crystal, space group, case, theory, result
Hg2Se, "C2/c, #15", -, r2SCAN+rVV10, density 9.77 g/cm3; energy above the lowest-energy combination of other phases 45 meV per atom; cohesive energy per atom 1.50 eV per atom; density of states at the Fermi level 0.07 per eV per atom
Li5NiN2, "P6/mmm, #191", -, r2SCAN meta-GGA, density 2.33 g/cm3; energy above the lowest-energy combination of other phases 27 meV per atom; cohesive energy per atom 3.17 eV per atom; density of states at the Fermi level 0.29 per eV per atom
Nb3N, C2221, -, r2SCAN meta-GGA, density 8.11 g/cm3; energy above the lowest-energy combination of other phases 49 meV per atom; cohesive energy per atom 6.76 eV per atom; density of states at the Fermi level 0.51 per eV per atom
Ruddlesden-Popper Sr3Mo2O7, "I4/mmm, #139", spin-unpolarized, r2SCAN+rVV10, density 5.89 g/cm3; cohesive energy per atom 5.89 eV per atom; density of states at the Fermi level 0.411 per eV per atom
Ca7Ni13, "Pmna, #53", -, r2SCAN meta-GGA, density 5.51 g/cm3; energy above the lowest-energy combination of other phases 10 meV per atom; cohesive energy per atom 3.86 eV per atom; density of states at the Fermi level 0.70 per eV per atom
LiV4O6, Ia-3, -, r2SCAN meta-GGA, density 4.66 g/cm3; cohesive energy per atom 5.76 eV per atom
ordered Ba0.5Ca0.5S, "P6_3/mmc, #194", -, r2SCAN meta-GGA, density 3.54 g/cm3; energy above the lowest-energy combination of other phases 229 meV per atom; cohesive energy per atom 4.72 eV per atom
Mo2SiO6, P42/mnm, -, r2SCAN meta-GGA, density 5.89 g/cm3; energy above the lowest-energy combination of other phases 74 meV per atom; cohesive energy per atom 6.00 eV per atom; density of states at the Fermi level 0.10 per eV per atom
ScSe2, "C2/m, #12", -, r2SCAN+rVV10, density 4.69 g/cm3; cohesive energy per atom 4.80 eV per atom
MnTi2GeO6, "P-3, #147", -, r2SCAN+U, density 4.16 g/cm3; energy above the lowest-energy combination of other phases 49 meV per atom
Co2MnO5(OH), "Pmn2_1, #31", -, r2SCAN meta-GGA, density 5.59 g/cm3; energy above the lowest-energy combination of other phases 20 meV per atom; cohesive energy per atom 4.62 eV per atom
Ca2Co3RuGa3Ge, "Pmm2, #25", -, r2SCAN meta-GGA, density 6.22 g/cm3; energy above the lowest-energy combination of other phases 138 meV per atom; cohesive energy per atom 3.98 eV per atom; density of states at the Fermi level 0.40 per eV per atom
NaAgSiF6, "P2_12_12, #18", -, r2SCAN meta-GGA, density 3.71 g/cm3; energy above the lowest-energy combination of other phases 9 meV per atom; cohesive energy per atom 4.44 eV per atom
LaRhB, Pmma, -, r2SCAN meta-GGA, density 7.67 g/cm3; energy above the lowest-energy combination of other phases 68 meV per atom; cohesive energy per atom 5.87 eV per atom; density of states at the Fermi level 0.32 per eV per atom
Cr2Se2S, P21/m, -, r2SCAN+rVV10, density 5.11 g/cm3; energy above the lowest-energy combination of other phases -1 meV per atom; cohesive energy per atom 4.11 eV per atom
PtO(SO4), "P-1, #2", -, r2SCAN+rVV10, density 6.62 g/cm3; cohesive energy per atom 4.28 eV per atom
TiPd3Si3, Cmc21, -, r2SCAN meta-GGA, density 7.43 g/cm3; energy above the lowest-energy combination of other phases 44 meV per atom; cohesive energy per atom 5.05 eV per atom; density of states at the Fermi level 0.32 per eV per atom
TaNb4Fe4Ge4, "I4/m, #87", -, r2SCAN meta-GGA, density 9.02 g/cm3; energy above the lowest-energy combination of other phases 15 meV per atom; cohesive energy per atom 5.58 eV per atom; density of states at the Fermi level 0.42 per eV per atom
Sn(OH)Br, "P3_1, #144", -, r2SCAN+rVV10, density 3.83 g/cm3; energy above the lowest-energy combination of other phases 51 meV per atom; cohesive energy per atom 3.57 eV per atom
NaCaSb, "P4/nmm, #129", -, r2SCAN meta-GGA, density 3.49 g/cm3; energy above the lowest-energy combination of other phases 14 meV per atom; cohesive energy per atom 2.85 eV per atom
ordered NiSe0.5S0.5, "Pmma, #51", -, r2SCAN+rVV10, density 6.37 g/cm3; energy above the lowest-energy combination of other phases 8 meV per atom; cohesive energy per atom 4.32 eV per atom
Cu2CSe3, "C2, #5", -, r2SCAN+rVV10, density 5.32 g/cm3; energy above the lowest-energy combination of other phases 85 meV per atom; cohesive energy per atom 4.06 eV per atom; density of states at the Fermi level 0.46 per eV per atom
NiNb3N4, "Immm, #71", -, r2SCAN meta-GGA, density 7.34 g/cm3; cohesive energy per atom 6.40 eV per atom; density of states at the Fermi level 0.192 per eV per atom
Lu2Mn2O5, "P-3m1, #164", -, r2SCAN+U, density 7.82 g/cm3